Computed values

bare 4H-SiC(11-20), surface Si atom (bonded to 3 C, and to C and Zn of the adsorbate; 0.1 Å below the adsorbate-free surface's top heavy atom) beside reacted ZnEt2 (split into C2H5Zn (on C and Si) and C2H5 (on Si)), adsorbed at an areal density of 0.93/nm² by r²SCAN+rVV10 (remark: other products may be lower) => smallest bond length d(Si–C) 1.79 Å, d_max(Si–C) 1.93 Å, substrate–adsorbate bond distance d(Si–C) 2.20 Å, substrate–adsorbate bond distance d(Si–Zn) 2.55 Å
clean Cu(100), Si atom (bonded to 3 C and Cl) of intact adsorbed SiMe3Cl, adsorbed at an areal density of 0.99/nm² by r²SCAN+rVV10 => smallest bond length d(Si–C) 1.85 Å, d_max(Si–C) 1.86 Å, length of the Si–Cl bond 2.12 Å, height above the topmost non-hydrogen atom of the adsorbate-free surface 3.8 Å
AlN(0001) slab with three F adatoms per four first-layer Al atoms, Si atom (bonded to 3 C and Cl) of intact adsorbed SiMe3Cl, adsorbed at an areal density of 1.00/nm² by r²SCAN+rVV10 (remark: the slab has an unscreened polarization field; at best metastable, as a reacted form is lower; a bond of the surface opens) => smallest bond length d(Si–C) 1.84 Å, d_max(Si–C) 1.87 Å, length of the Si–Cl bond 2.15 Å, height above the topmost non-hydrogen atom of the adsorbate-free surface 1.2 Å